DFT results

1. ferroelectric LiTaO3 (space group R3c), Ge on Li's site: HSE06 hybrid DFT (remark: this charge state isn't settled) Ge–O nearest-neighbour bond length for charge +3 1.87 Å, Ge displacement from the ideal lattice site, charge state +3 0.21 Å, Ge–O nearest-neighbour bond length for charge +1 2.19 Å, Ge displacement from the ideal lattice site, charge state +1 0.11 Å
2. elemental silicon-I, Sb-vacancy pair (Sb_Si–V_Si), at the global minimum of its migration energy profile: r2SCAN meta-GGA (remark: a rival form or path lies close; this method missed its lab check) relaxation volume at charge -1, Fermi level at the top of the valence band -10.9 Å3, relaxation volume for q = -1, E_F at the CBM -8.1 Å3
3. amorphous multicomponent oxide with In, Ga and Zn cations in a mole ratio of 2:1:1, O atom (bonded to 1 Ga and 3 Zn; 2.82 Å from the defect) at interstitial H (charge -1; as H on metal; nearest metals Ga at 1.7 Å, Ga at 1.7 Å, Ga at 2.8 Å, Ga at 3.1 Å and Zn at 3.3 Å): r2SCAN meta-GGA (remark: not checked against measurements; a learned potential made the glass; usually not the lowest form at this charge; without the cell's charged background, about 0.2 eV higher per unit of positive charge; with the core hole its sign may differ) initial-state O 1s core-level binding energy shift relative to the O average in the defect-free film 0.07 eV, O 1s binding energy shift without final-state effects, relative to the same atom in the absence of the defect -0.01 eV
4. clean (110) surface of molybdenum, C atom (bonded to H, C and S, and to Mo of the surface) of intact adsorbed thiophene, adsorbed at a surface density of 0.89 × 10¹⁴ per cm²: r2SCAN ΔSCF on r2SCAN+rVV10 geometries (remark: not checked against measurements; at best metastable, as a reacted form is lower) core-level C 1s binding-energy shift (relative to C bonded to H, C and S in gaseous thiophene, after adding the adsorbate-free surface's work function) -1.94 eV, initial-state part of the C 1s shift (relative to C bonded to H, C and S in gaseous thiophene, after adding the adsorbate-free surface's work function) 1.02 eV, final-state (screening) part of the C 1s shift (relative to C bonded to H, C and S in gaseous thiophene, after adding the adsorbate-free surface's work function) -2.96 eV
5. NH2 adsorbed on amorphous Si3N4 with 4.3 NH2 and 4.3 NH per nm², 0.86 intact molecules per nm²: r2SCAN+rVV10 (remark: not checked against measurements; one small patch, and a learned potential made the glass; the surface is metastable, as it has a lower form; a bond of the surface opens) electronic adsorption energy ΔE_ads, exothermic negative -1.80 eV
6. 4H-SiC(112̄0) with H on all other sites, reaction C2H4(g) → C2H4* (addition to dangling bonds; one C atom bonds to the bare site) at a bare Si atom, with an H-terminated C neighbour, 1.07 nm² supercell: rev-vdW-DF2//r2SCAN+rVV10 (remark: not checked against measurements) energy of the product relative to the separated reactants -0.85 eV
7. polar orthorhombic (space group No. 29) ZrO₂ with Ge on 3.12% of cation sites and uncompensated V_O on 3.12% of the O sublattice, σ = 0, Zr₃₁GeO₆₂ SQS (one configuration), monodomain, direction 1 = longest axis, direction 3 = +P defined from the fluorite structure: DFT (PBEsol) (remark: not checked against measurements) e33 -1.59 C m⁻², e31 -1.52 C m⁻², e32 -1.96 C m⁻², e15 -0.23 C m⁻², e24 0.75 C m⁻²
8. rhombohedral moly disulfide, Hf incorporated on the Mo sublattice (Hf_Mo): HSE06 hybrid DFT (remark: a further charge may be stable) max. stable charge state q 0.00 e, lower end of the stable charge-state range -2 e
9. H-terminated InN(0001), reaction GaCH3(g) → GaCH3* (adsorption of a growth species), θ_H = 0.75 ML, cell area 1.30 nm²: HSE06-D3(BJ)//r2SCAN+rVV10 (remark: not checked against measurements) adsorption energy E_ads (negative if bound) -2.57 eV
10. gaseous Si(NHtBu)⁺, singlet, cation of: (tert-butylamido)silicon: ωB97X-D3(BJ) E_ZPE 3.781 eV
11. polar Pca2₁ phase of Hf₀.₅Zr₀.₅O₂ with 6.25 cat.% Y and 6.25 cat.% Ta, (001) film, 0% biaxial strain, one Hf₁₄Zr₁₄Y₂Ta₂O₆₄ SQS: r2SCAN+rVV10 (remark: not checked against measurements) theoretical band gap (counting any defect levels) 4.19 eV
12. gaseous Ta(NtBu)H⁺, doublet, cation of: (tert-butylimido)hydridotantalum: ωB97X-D3(BJ) r(Ta-N) 1.703 Å, central atom–ligand distance d(Ta–H) 1.743 Å, H–Ta–N angle 95 deg
13. aqueous [Zr(SO₃)(OH)₂(H₂O)₄] complex, dodecahedral, singlet, ligand bound by 2 O; ligand, in any protonation state: sulfite: ωB97M-V/SMD//B3LYP-D4 with no outer waters E_HOMO -9.014 eV, lowest unoccupied molecular orbital (LUMO) energy (state may be diffuse) 0.589 eV, continuum solvation energy -247.1 kJ mol⁻¹, total dipole μ_tot 12.88 D
14. reaction ZrI4* + SiCl3* → ZrI3* + SiCl3I* on Si-terminated ZrSi2(021) (axes c < a < b): harmonic transition-state theory on RPBE//rev-vdW-DF2 (remark: close to its periodic image, so may depend on the cell's size; a lower minimum than the products' lies just after the saddle) lg(k_rev/s⁻¹) at 300 °C, site-normalised, unit coverages 4.9
15. clean alpha-Al₂O₃ (0001), ordered monolayer of the thiol C6H6S (R-SH → RS* + H*, R = phenyl, H* on a surface anion), 2-molecule cell, 5.11 molecules/nm²: r2SCAN+rVV10 on rev-vdW-DF2 geometries (remark: not checked against measurements) SAM formation energy per molecule vs the unfunctionalized surface and gas-phase precursor (negative if exothermic) -1.61 eV
16. aqueous cleavage of the Ga-O bond of Ga(OH)2(H2O)-OSi(OH)3 (a cluster model of a silicate of Ga) by water, hydrolytic cleavage in neat water with 3 additional explicit waters: ωB97M-V/SMD//B3LYP-D4 (remark: this method missed its lab check; rough, as its top isn't a saddle; the metal has fewer neighbors than in many solids, so may react far more easily than its film; the metal may hold too few waters; ωB97M-V's barriers on metals are below measured ones; forms with a further bridge, which can be much lower, were left out) in vacuo electronic energy contribution to the free energy of activation at 25 °C 86.6 kJ mol⁻¹, contribution of implicit solvation to the free energy of activation at 25 °C -45.0 kJ mol⁻¹, zero-point energy contribution to the Gibbs free energy of activation at 25 °C -6.9 kJ mol⁻¹, thermal enthalpy term in the activation free energy at 25 °C 0.1 kJ mol⁻¹, -TΔS term in the Gibbs free energy barrier at 25 °C -2.0 kJ mol⁻¹
17. amorphous multicomponent oxide with In, Ga and Zn cations in a mole ratio of 2:1:3, O atom (bonded to 1 In, 1 Ga and 2 Zn; 2.83 Å from the defect) at an O vacancy (charge 0; the missing O was bonded to 1 In, 2 Ga and 1 Zn; nearest metals Ga at 1.5 Å, In at 1.9 Å, Zn at 2.0 Å, Ga at 2.4 Å and In at 3.2 Å): r2SCAN meta-GGA (remark: not checked against measurements; a learned potential made the glass; with the core hole its sign may differ) initial-state O 1s core-level binding energy shift relative to the O average in the defect-free film 0.20 eV, O 1s binding energy shift without final-state effects, relative to the same atom in the absence of the defect -0.10 eV
18. ZnInGaO₄ (IGZO) (space group R3m, No. 160), Cr incorporated on the In sublattice (Cr_In), ordered structure, neutral charge state, 3 unpaired electrons, defect concentration 1×10²⁰ cm⁻³: PBEsol (partly with r2SCAN force constants) + T-matrix and Boltzmann transport (remark: the same calculation in r2SCAN missed its lab check; leaves out scattering by the defect's spin or reorientation; the real, disordered material conducts heat much less well) in-plane (⊥ c) lattice thermal conductivity at 300 K 23.7 W m-1 K-1, c-axis lattice thermal conductivity κ_L at 300 K 17.8 W m-1 K-1
19. CH₂NH₂ adsorbed on CoSi(100) exposing both Co and Si atoms: r2SCAN+rVV10//rev-vdW-DF2 (remark: the same calculation in rev-vdW-DF2 missed its lab check; the slab's lower magnetic state isn't used) reaction energy to form it from the gases CH₄, NH₃ and H₂ 0.19 eV
20. AsH₃ adsorption on AlN(0001) covered by NH₂ on 0.75 and NH₃ on 0.25 of the top Al atoms, 1.00 intact molecules per nm²: rev-vdW-DF2//r2SCAN+rVV10 (remark: not checked against measurements; the slab has an unscreened polarization field) electronic adsorption energy ΔE_ads, exothermic negative -0.20 eV
21. chlorine-on-oxygen substitutional defect in amorphous indium-gallium-zinc oxide (In:Ga:Zn molar ratio of 3:1:1), E_F at CBM, vs. ½Cl₂ and ½O₂, original O-site coordination: 1 Ga (1.87 Å) + 3 In (2.18, 2.25, 2.30 Å): HISS (remark: a learned potential made the glass; not checked against measurements; one site in one model) formation energy in charge state +1 3.04 eV
22. zinc-blende indium monophosphide, Mo incorporated on the In sublattice (Mo_In): DD-RSH-CAM Mo–P nearest-neighbour bond length for charge +1 2.39 Å, Mo displacement from the ideal lattice site, charge state +1 0.06 Å, Mo–P nearest-neighbour bond length for charge 0 2.42 Å, Mo displacement from the ideal lattice site, charge state 0 0.06 Å
23. bare platinum(111), reaction Ru(tmm)(CO)3 → C7H5O3Ru* + H* (by C-H scission; Ru(tmm)(CO)3 = tricarbonyl(trimethylenemethane)ruthenium), cell footprint 1.07 nm²: rev-vdW-DF2//r2SCAN+rVV10 (remark: r2SCAN+rVV10 missed its lab check on barriers; its electronic state is in doubt) saddle-point energy relative to the isolated reactants -2.33 eV
24. the aqueous conversion of [Ce(C3H3O4)(H2O)7]²⁺ (capped square antiprismatic, doublet, ligand bound by 2 carboxyl O, protonated at carboxyl O) to [Ce(C3H3O4)(H2O)8]²⁺ (tricapped trigonal prismatic, doublet, ligand bound by 1 carboxyl O, protonated at carboxyl O), balanced by liquid water; ligand, in any protonation state: malonate: PBE0-D3(BJ)/SMD//B3LYP-D4 with no outer waters (remark: not checked against measurements) ΔG°(25 °C) 3.9 kJ mol⁻¹
25. bare ruthenium(0001), reaction MoO2Cl2 → MoO2Cl* + Cl* at a full inhibitor layer of acetic acid (bound by AcOH → C2H3O2* + ½ H2; 7.6 per nm²), cell footprint 1.57 nm²: rev-vdW-DF2//r2SCAN+rVV10 (remark: not checked against measurements; the inhibitors move aside, over an unknown barrier) saddle-point energy relative to the isolated reactants 1.01 eV, reaction energy from the separated reactants to the adsorbed products 0.35 eV
26. diamond-cubic Ge (space group Fd-3m), Br on Ge's site, charge +1, no free-carrier scattering, 1e20 defects/cm³, 300 K, relaxation-time approximation: r2SCAN + T-matrix and Boltzmann transport (remark: this method missed its lab check on dopants that give free carriers; rough, as its electronic state depends on the k-points; rough, as an atom is too loosely held to be harmonic) upper cutoff frequency for 50% of the cumulative phonon thermal conductivity 0.93 THz, phonon mean free path at 50% cumulative thermal conductivity 750 nm
27. the gas-phase reaction GeMeCl3 → GeCl3 + Me: a collision-limit estimate on ωB97M(2)//PBE0-D3(BJ) (remark: not checked against measurements) log10 of the upper limit to the high-pressure-limit rate constant (s⁻¹) at 200 °C -18.9, log10 of the upper limit to the high-pressure-limit rate constant (s⁻¹) at 300 °C -12.4, log10 of the upper limit to the high-pressure-limit rate constant (s⁻¹) at 400 °C -7.8
28. second intermediate in the aqueous cleavage of the Si-Si bond of Si(OH)3-SiH3 (a cluster model of silicon) by water (helped by NH3), 3 further explicit waters, etchant at 1 mol/L, associative path; at this point: with the bond broken and a new group on the center: ωB97M-V/SMD//B3LYP-D4 IAO partial charge of the central Si 1.94 e, net atomic charge of the leaving Si from IAO population analysis -0.24 e
29. gaseous ScCl3(OMe2), name: trichloro(dimethyl ether)scandium: binary-encounter-Bethe (BEB) theory on Hartree-Fock orbitals with an ωB97M-V threshold (remark: not checked against measurements; Hartree-Fock's electronic state may differ from DFT's) total electron-impact ionization cross section at 100 eV 18.4 Å², total electron-impact ionization cross section at 200 eV 14.6 Å², total electron-impact ionization cross section at 500 eV 8.59 Å², total electron-impact ionization cross section at 1000 eV 5.21 Å²
30. VSi2 (space group P6222), randomly placed V vacancies, 3.2 per 100 lattice sites, or 10% of the V sites: DFT (PBEsol) mass density 4.58 g/cm³, volume change relative to the perfect crystal with the same number of lattice sites (uncertainty at least 0.5 percentage points) -0.7 %
31. aqueous conversion of [LaF3(OH)(H2O)3]⁻ (distorted capped trigonal prismatic, singlet) to [LaF3(OH)]⁻ (tetrahedral, singlet), water gained or lost referenced to the liquid: LC-ωPBE-D3(BJ)/SMD//B3LYP-D4 with no outer waters (remark: not checked against measurements) ΔG°(25 °C) -27.9 kJ mol⁻¹
32. the reaction MoCl2* + H* → MoCl* + HCl* on Si-terminated Mo5Si3(110): r2SCAN+rVV10//rev-vdW-DF2 (remark: the same calculation in rev-vdW-DF2 missed its lab check; only an estimate, as no saddle converged) ΔE‡ from the separately adsorbed reactants 2.38 eV